{"compound": "NbOCl2Br", "space_group": "C2/m", "system": "at 8 GPa", "method": "HSE06+D3(BJ)", "volume [Å³ per atom]": 19}